Computed values

formula  system  functional  remark  result
N2 interstitial in amorphous In2O3  at a site beside a void where it rests at charge 0 as an N2 molecule, with N bonded to no metal, and N bonded to In at 2.58 Å, Fermi level at the conduction band minimum, against N2 gas  DD-PBE0  a learned potential made the glass; not checked against measurements; without dispersion; one site in one model; includes a lasting rearrangement of the glass  energy of formation for charge state 0 1.62 eV
Ir(CH2CHCH2)2 adsorbed on Ir(111) with a precoverage of 3.7 CH3C nm⁻²  1.61 nm² cell  rev-vdW-DF2  this method missed its lab check on clean surfaces  formation energy, ΔE_form, using solid Ir, CH4 gas and H2 gas as references 5.40 eV